At the HSE06+D3 level, PbCdBr2I2 (C2/m) (remark: without LO-TO splitting) shows a top zone-centre optical mode of 134 cm^-1.

According to vdW-DF3-opt1, CsTaOI₃Br (P1, #1) has a calculated direct gap Eg,dir of 0.991 eV.

In experiments on unstrained BaF2 (Fm-3m), the thermal conductivity is 11.7 W/(m K). In experiments on unstrained BaF2 (fluorite, Fm-3m), the thermal conductivity is 0.11 W/(cm K) (single crystal, 323 K). At the PET-OMAD-S (machine-learned potential) level, cubic BaF2 (Fm-3m) (-2% biaxial strain in the (001) plane) shows a κl,avg (300 K) of 7.002 W/m-K, a 300 K lattice thermal conductivity (LTC) transverse to the c axis of 6.944 W/m-K, a lattice contribution to the c-axis thermal conductivity at 300 K of 7.116 W/m-K and a mean κ_lat of the monoisotopic crystal at T = 300 K of 7.020 W/m-K.

At the r²SCAN level, Mg₆Ga₂N (Fm3̄m, #225) shows a formation enthalpy of -0.32 eV atom⁻¹.

According to HSE, ScWO₄ (Cmmm, #65) has a cell volume per atom of 11.5 Å^3/atom.

At the DFT-LDA level, Na2CaGeCl6 (R3) (remark: doubtful: it includes the strain energy of another functional's geometry) shows a formation enthalpy of -1.83 eV atom⁻¹.

At the SevenNet-0 (machine-learned potential) level, PtAu₂In (I4̄m2, #119) shows a cell volume per atom of 18.0 Å^3/atom.

According to r²SCAN, Mg2Sc2Cd3Zn (P-4m2) has a ρ of 5.597 g cm⁻³, an average nearest-neighbor distance of 2.943 Å, a unit cell dimension a of 4.830 Å, a c-axis length of 6.883 Å and a mean distance d_avg of the 8 nearest atoms from the Cd site of 2.977 Å.

At the DFT-LDA level, Sc₃Pb (P6₃/mmc, #194) shows a density of states N(E) averaged over approximately EF ± 0.2 eV of 2.000 states/eV per atom.

According to r²SCAN, Ca6Te2S3Se (C2) has a cell volume per atom of 26.7 Å^3/atom.

According to HSE03, C54 TiGe₂ (Fddd, #70) (+0.5% biaxial strain in the (001) plane) (remark: without LO-TO splitting) has a top zone-centre optical mode of 318 cm^-1.

According to HISS, Zr₃C₂N (I4/mmm, #139) (remark: without LO-TO splitting) has a top zone-centre optical mode of 635 cm^-1.

According to GGA-PBEsol, Mg2CdP2 (P3m1) has a mh* (harmonic average over directions) of 0.334 m₀, an isotropic shear modulus μ (Hill approximation) of 28.21 GPa, an E_Hill of 74.08 GPa, an elastic tensor component C11 of 116.4 GPa and an elastic tensor component C12 of 57.11 GPa.

At the PET-OMat-S (machine-learned potential) level, IrNiCuAl3 (P4mm) shows an isotropic shear modulus μ (Hill approximation) of 76.39 GPa, an E_Hill of 197.7 GPa, an elastic tensor component C11 of 239.4 GPa, an elastic tensor component C12 of 119.3 GPa, an elastic tensor component C13 of 131.9 GPa and an elastic tensor component C33 of 198.3 GPa.

According to GGA-PBEsol, YSc2InN4 (Pmmm) (+2.25% biaxial strain in the (010) plane, other dimensions held) has an E_strained − E_unstrained of 16.43 meV atom⁻¹ and a mean in-plane stress (negative in compression) of 9.139 GPa.

According to HSE, chalcopyrite CdGeP₂ (I4̄2d, #122) (+0.5% biaxial strain in the (001) plane) has a lattice strain perpendicular to the (001) planes of -0.571 %.

At the GGA-PBEsol level, ScZrV2Bi2 (I4mm) (on the lattice of ScZrV2Sb2) shows a calculated energy band gap of 0.00 eV.

According to r²SCAN, Co₃Rh (Pm3̄m, #221) (on the lattice of Ir3Rh) (remark: without LO-TO splitting) has a top zone-centre optical mode of 165 cm^-1.

According to r2SCAN+D3(BJ)-ATM, LaAsO₃ (R3m, #160) has a cell volume per atom of 19.7 Å^3/atom.

At the r²SCAN level, ScGa₅N₆ (P4̄m2, #115) shows a conduction-band effective mass of 0.21 m₀.

According to GGA-PBEsol, YScAlN₃ (P3m1, #156) has a softest optical mode frequency at q = 0 (negative if unstable) of 146.6 cm^-1, a κl,avg (300 K) of 8.154 W/m-K, a 300 K lattice thermal conductivity (LTC) transverse to the c axis of 8.431 W/m-K, a lattice contribution to the c-axis thermal conductivity at 300 K of 7.600 W/m-K and a mean κ_lat of the monoisotopic crystal at T = 300 K of 8.155 W/m-K.

According to GGA-PBEsol, Rb₂P₅N (Fmmm, #69) has a cell volume per atom of 30.3 Å^3/atom.

According to HSE06+D3(BJ), Y₂N (R3̄m, #166) (remark: without LO-TO splitting) has a top zone-centre optical mode of 404 cm^-1.

At the mBEEF level, Na2In3BrCl4 (C2/m) (remark: doubtful: it includes the strain energy of another functional's geometry) shows a formation energy referenced to the C2/m phases of Na₂In₃Br₅ and Na₂In₃Cl₅ of -4.817 meV atom⁻¹.

According to SevenNet-0 (machine-learned potential), Hf₄ZnGaN₂ (P6̄m2, #187) (remark: without LO-TO splitting) has a top zone-centre optical mode of 461 cm^-1.

According to r2SCAN+rVV10, PbBrI (P2₁/m, #11) (-2% biaxial strain in the (100) plane) has a calculated direct gap Eg,dir of 2.831 eV.

At the r²SCAN level, ZrSn₃S₈ (R3̄m, #166) (remark: without LO-TO splitting) shows a top zone-centre optical mode of 332 cm^-1.

According to r²SCAN, SrAg₂PbCl₆ (R3̄, #148) (-1.5% uniaxial strain along [1-100]) (remark: without LO-TO splitting) has a top zone-centre optical mode of 228 cm^-1.

At the rVV10 level, MgBe3C8 (Immm) shows a mh* (harmonic average over directions) of 0.900 m₀ and a max. Γ phonon freq. (computed cell) of 2018 cm^-1.

At the GGA-PBEsol level, BaSr₃O₄ (Cmmm, #65) shows a calculated direct gap Eg,dir of 2.598 eV.

According to r²SCAN, Hg₂GaAl (C2/m, #12) has a mean distance d_avg of the 12 nearest atoms from the Hg site of 3.128 Å.

At the r²SCAN level, Ta₃Al (Cmcm, #63) shows a unit cell dimension a of 6.216 Å, a lattice constant b of 9.561 Å, a c-axis length of 4.668 Å, a ρ of 13.64 g cm⁻³ and an average nearest-neighbor distance of 2.782 Å.